Simulation summary

When TaNi6Te2 in I4mm is calculated with r²SCAN, the ρ is 9.83 g/cm3, the formation energy ΔE_cp relative to the most competing phases is 29 meV atom⁻¹, the cohesive energy (E_coh) is 4.70 eV/atom and the Fermi-level density of states is 0.51 per eV per atom. When RhIr2S4 in C2/m, no. 12 is calculated with r2SCAN+rVV10, the ρ is 9.17 g/cm3, the formation energy ΔE_cp relative to the most competing phases is 26 meV atom⁻¹, the cohesive energy (E_coh) is 5.28 eV/atom and the Fermi-level density of states is 0.19 per eV per atom.